## non-crystalline MgAl₂O₄, reaction Al-O + H2O → Al-OH + H-O of one molecule with one Al-O bond, at one 1.84 Å bond picked for a low transition state, with the attacked Al bonded to 5 O, and the leaving O to 2 Al and 1 Mg at angles of 94° and 141° to the bond, in the product
r2SCAN+rVV10 results
remark: a learned potential made the glass; other bonds change too
Bader charge of the attacked Al: 2.51 e
Bader charge of the leaving O: -1.50 e
Bader charge of the molecule's O: -1.45 e
Bader charge of the transferred H: 0.62 e

## non-crystalline Al₂O₃, reaction Al-O + H2S → Al-SH + H-O of one molecule with one Al-O bond, at one 1.88 Å bond picked for a low transition state and for a low product, with the attacked Al bonded to 5 O, and the leaving O to 3 Al at angles of 94° and 131° to the bond, before the molecule comes
r2SCAN+rVV10 results
remark: a learned potential made the glass
Bader charge of the attacked Al: 2.51 e
Bader charge of the leaving O: -1.67 e

## amorphous HfAl2O5, reaction Al-O + H2O → Al-OH + H-O of one molecule with one Al-O bond, at one 1.73 Å bond picked for a low transition state and for a low product, with the attacked Al bonded to 4 O, and the leaving O to 3 Al at angles of 116° and 125° to the bond, in the product
r2SCAN+rVV10 results
remark: a learned potential made the glass; other bonds change too; the molecule falls apart with next to no barrier; the attacked bond doesn't fully break
Bader charge of the attacked Al: 2.51 e
Bader charge of the leaving O: -1.49 e
Bader charge of the molecule's O: -1.45 e
Bader charge of the transferred H: 0.62 e

## non-crystalline AlN, reaction Al-N + H2 → Al-H + H-N of one molecule with one Al-N bond, at one 2.09 Å bond picked for a low transition state, with the attacked Al bonded to 4 N, and the leaving N to 4 Al at angles of 107°, 107° and 130° to the bond, in the product
r2SCAN+rVV10 results
remark: a learned potential made the glass; other bonds change too; the molecule falls apart with no barrier
Bader charge of the attacked Al: 2.36 e
Bader charge of the leaving N: -2.06 e
Bader charge of the molecule's attacking H: -0.74 e
Bader charge of the transferred H: 0.38 e

## non-crystalline Zr₂Al₂O₇, reaction Al-O + H2O → Al-OH + H-O of one molecule with one Al-O bond, at one 1.81 Å bond picked for a low transition state, with the attacked Al bonded to 5 O, and the leaving O to 1 Al and 2 Zr at angles of 101° and 125° to the bond, before the molecule comes
r2SCAN+rVV10 results
remark: a learned potential made the glass
Bader charge of the attacked Al: 2.51 e
Bader charge of the leaving O: -1.40 e

## non-crystalline Al₃O₃N, reaction Al-N + H2O → Al-OH + H-N of one molecule with one Al-N bond, at one 1.78 Å bond picked as typical, with the attacked Al bonded to 2 O and 2 N, and the leaving N to 4 Al at angles of 94°, 110° and 116° to the bond, with the molecule beside it, before it reacts
r2SCAN+rVV10 results
remark: a learned potential made the glass; other bonds change too
Bader charge of the attacked Al: 2.45 e
Bader charge of the leaving N: -2.38 e
Bader charge of the molecule's O: -1.47 e
Bader charge of the transferred H: 0.65 e

## non-crystalline Al₂SiO₅, reaction Al-O + H2O → Al-OH + H-O of one molecule with one Al-O bond, at one 1.7 Å bond picked for a low transition state and for a low product, with the attacked Al bonded to 4 O, and the leaving O to 2 Al at an angle of 126° to the bond, before the molecule comes
r2SCAN+rVV10 results
remark: a learned potential made the glass
Bader charge of the attacked Al: 2.48 e
Bader charge of the leaving O: -1.62 e